DFT results

When rhombohedral B2BiKO6 (R-3) is calculated with DFT-HSE06, the calculated bandgap energy is 3.3 eV.